Simulation summary

1. AlY3 (Immm, orthorhombic): r²SCAN Im ε_inter at ħω = 3 eV 12, Im ε_inter at ħω = 5 eV 5.7